Calculated properties

According to DFT-PBEsol, an atomically thin sheet of VMn3Te8 (remark: doubtful: the moment doesn't fit the electron count, so bands are partly filled on this k-mesh) has a largest local magnetic moment (spin contribution) of 2.780 μB.